Computed values

spinel MgIn$_2$S$_4$, at 600 K by r2SCAN → cubic forces at classical thermal displacements percent of harmonic 26, four phonon percent of heat carrying phonons scattering 14, tunnelling percent of conductivity 13
ordered Mg$_{0.5}$Zn$_{0.5}$O in No. 26, hole carriers by HSE06 with spin–orbit coupling → Seebeck coefficient at 900 K (doping 1e+18 per cm³) 858 μV/K, Seebeck coefficient at 900 K (doping 1e+19 per cm³) 660 μV/K, Seebeck coefficient at 900 K (doping 1e+20 per cm³) 462 μV/K, Seebeck coefficient at 900 K (doping 1e+21 per cm³) 267 μV/K
Cu3 Si1 in No. 139 by r2SCAN → rms displacement at 298 K (Cu, c) 0.083 Å, rms displacement at 298 K (Cu, perpendicular to c) 0.083 Å, rms displacement at 298 K (Si, c) 0.080 Å, rms displacement at 298 K (Si, perpendicular to c) 0.079 Å
BaS2 in C2/c by r2SCAN with spin–orbit coupling → undoped conductivity over relaxation time (best conducting, 900 K) 0.00057 ×10¹⁸ per Ω m s, undoped conductivity over relaxation time (second, 900 K) 0.00016 ×10¹⁸ per Ω m s, undoped conductivity over relaxation time (third, 900 K) 2.1e-05 ×10¹⁸ per Ω m s